compound; symmetry; system; method; remark; result
B-tantalum pentoxide; C2/c; As in an interstitial position, best-case growth conditions for incorporation, μ_As = 0 eV with the elemental standard state as zero; r2SCAN with HSE06 band edges; "a lower state may be missing; the defect may not keep this charge in a larger cell; not checked against measurements"; formation energy (charge -2, Fermi level at VBM) 13.41 eV
interstitial H near the interface of amorphous SiO2 on amorphous InGaZnO4 (model 2); -; 1.5 Å into the amorphous SiO2 from interface 1, bonded to 1 O at charge +1, bonded to 1 O at charge -1; r2SCAN meta-GGA; "one site in one model; shallow levels aren't counted; its depth differs with its charge"; stable defect charge from VBM to CBM of amorphous InGaZnO4 1 e
O vacancy in amorphous In–Ga–Zn–O with a cation ratio In:Ga:Zn of 1:1:4; -; model 6 (156 atoms/cell); HSE06 (relaxed in HSE06); "a learned potential made the glass; not checked against measurements; the RPA puts such levels lower in energy"; +2/0 transition level depth below the conduction band edge, from the global-minimum site of each charge state -0.29 eV
lanthanum–hafnium neutral-atom pair in isolation; -; stationary La atom bombarded by Hf at the stated lab energy, classical treatment, repulsive wall only, lowest state found; scalar-relativistic r2SCAN; not checked against measurements; "nuclear stopping cross section at 228 eV 630 eV Å²; nuclear stopping cross section at 685 eV 1240 eV Å²; nuclear stopping cross section at 2285 eV 2380 eV Å²; nuclear stopping cross section at 6855 eV 4040 eV Å²"
α-cristobalite SiO2(101) with 4.9 single silanols per nm²; -; "reaction O-AlMe2* → O-Al(CH2)* + CH4 (hydrogen transfer between ligands; following O-H* + AlMe3 → O-AlMe2* + CH4; the grafted Al is bonded to one O and one OH of the surface), 1.63 nm² cell"; r2SCAN+rVV10; other bonds change too; zero-point energy correction to the reaction energy to the separated products 0.01 eV
O vacancy near the interface of Hf0.5Zr0.5O2 on SiO2 on Si(001); -; 0.1 Å into the amorphous Hf0.5Zr0.5O2 from interface 2, the first interface of SiO2 with Hf0.5Zr0.5O2, total charge 0, reaction: the O vacancy + H2 → 2 H on its cations; r2SCAN + transition-state theory with a kT/h prefactor; "one path at one site in one model; not checked against measurements"; "log10 of the backward rate constant in s⁻¹, including ZPE correction, at 125 °C -9.4; log10 of the backward rate constant in s⁻¹, including ZPE correction, at 400 °C -0.1"
amorphous InGaZnO4 of low density (5.24 g/cm³); -; "O atom (neighbours Zn at 2.00 Å (which has 3 O), In at 2.19 Å (6 O), In at 2.30 Å (5 O), In at 2.41 Å (5 O); 2.95 Å from the defect) at an O vacancy (charge +1; the missing O was bonded to 1 In and 2 Zn; nearest metals Zn at 2.1 Å, Zn at 2.2 Å, In at 2.2 Å, Zn at 3.5 Å and In at 5.0 Å)"; HSE06 on r2SCAN geometries; "a learned potential made the glass; this form is never the stable one in HSE06"; "s-like net spin within the atom's PAW radius 0.014 electrons; p contribution to the atom's net spin in its projector augmented-wave (PAW) sphere 0.068 electrons"
Ru(η5-C5H5)2 adsorbed on clean Ta(110); -; associative (non-dissociative) adsorption at 0.81 nm⁻²; r2SCAN+rVV10; partly dissociated, with a bond stretched by over 18%; "surface distortion energy 0.57 eV; adsorbate deformation energy 8.35 eV; adsorbate-surface interaction energy E_int at the adsorbed geometry -13.13 eV; non-local van der Waals contribution to the adsorption energy -1.08 eV"
gaseous SiOI2; -; name: diiodooxosilicon; ωB97M-V without VV10//ωB97X-D3(BJ); not checked against measurements; mean static electronic polarisability 14.3 Å^3
Al_N substitution in the TiN(111)/amorphous HfO2/TiN(111) sandwich containing 5.2 extra O per nm²; -; electrode surface layer at interface 1, local coordination 6×Ti, areal concentration 8.6×10¹³ cm⁻²; r2SCAN meta-GGA; "one site in one model; the defect moves or rebonds away from this site; includes a wider rearrangement of the stack; only its sign was checked against measurements"; change in n-type Schottky barrier height, ΔSBH_n (positive with rising EWF) 0.36 eV
Ru(0001) with no preadsorbed species; -; band of the Al-Cl stretch of Cl bonded to Al (one mode per cell) at the reacting site after the step AlCl3 → AlCl2* + Cl*, in-plane cell area of 1.0 nm²; DFT (PBEsol); "not checked against measurements; the product may have lower forms"; infrared intensity per cell for polarization perpendicular to the surface 57 km/mol
a 5-layer stack of MoS2 in AbA CaC AcA CaC AcA stacking; -; sites lettered from the bottom, anions in capitals; r2SCAN+rVV10; -; a (fixed at the monolayer value) 3.171 Å
added oxygen atom in amorphous Ta50C25N25; -; single cell, highest saddle point on the lowest-barrier percolation path, Ta neighbors at 1.94, 2.16 and 2.17 Å, no ZPE correction; RPBE on rescaled r2SCAN geometries; "not checked against measurements; a most stable site has a host atom moved to another place, and a lower one may have been missed; for H in metallic glasses such barriers are mostly above the measured ones; a learned potential made the glass"; Ea for diffusion 2.11 eV
ligand-exchange pathway from MoO2Br2 + Al(CH3)2Cl to MoO2BrCl + Al(CH3)2Br in the gas phase; -; -; ωB97M-V//ωB97X-D3(BJ); not checked against measurements; "enthalpy of reaction at 298 K 5.1 kJ/mol; free enthalpy of reaction ΔrG at 100 °C and 1 bar 2.8 kJ/mol; free enthalpy of reaction ΔrG at 200 °C and 1 bar 2.1 kJ/mol; free enthalpy of reaction ΔrG at 300 °C and 1 bar 1.4 kJ/mol; free enthalpy of reaction ΔrG at 400 °C and 1 bar 0.7 kJ/mol"
an N dangling bond (backed by three Ga) near the interface of Si3N4 on GaN(1-100); -; 1.0 Å into the GaN from interface 2, total charge 0, reaction: N• + H2 → N-H + H; HSE06 hybrid DFT; "one path at one site in one model; the start was held apart, and is no minimum; not checked against measurements"; energy of reaction (final minus initial state) -1.09 eV
gas-phase ion-pair formation e⁻ + EtCOOH → CH3CH2CO2⁺ (rearranged) + H⁻ + e⁻; -; parent molecule: propionic acid; CCSD(T)//ωB97X-D3(BJ); not checked against measurements; thermodynamic threshold (T = 0 K) 10.90 eV